DFT-r2SCAN predicts that tetragonal Co4Si (I4/m) has a width of the energy range where the principal components of Re ε differ in sign of 0.00 eV and an avg. Im ε_inter for λ from 800 to 2500 nm of 34. DFT-r2SCAN predicts that trigonal AgZn7Al4 (P-3m1) has a width of the energy range where the principal components of Re ε differ in sign of 0.00 eV and an avg. Im ε_inter for λ from 800 to 2500 nm of 95. DFT-r2SCAN gives rhombohedral Fe3Al (R-3m) a width of the energy range where the principal components of Re ε differ in sign of 0.00 eV and an avg. Im ε_inter for λ from 800 to 2500 nm of 41. DFT-r2SCAN gives LaMgPdGe2 (I-4m2) a width of the energy range where the principal components of Re ε differ in sign of 0.00 eV and an avg. Im ε_inter for λ from 800 to 2500 nm of 23.